| Crystal | Symmetry | Theory | Remark | Result |
|---|---|---|---|---|
| ZnCd4SeTe4 | No. 160 | WC | - | harmonic average of the effective mass of holes over crystal directions 0.155 m_e |
| H2AsPZrO6 | P3m1 | DFT-LDA | - | harmonic average of the effective mass of holes over crystal directions 1.771 m_e; highest Γ-point phonon frequency of the simulation cell 2482 cm-1 |
| Ga5P2Sb3 | No. 119 | r2SCAN meta-GGA | - | harmonic average of the effective mass of holes over crystal directions 0.102 m_e |
| CdMg2CaO4 | No. 65 | v2-sregTM | doubtful | harmonic average of the effective mass of holes over crystal directions 0.933 m_e |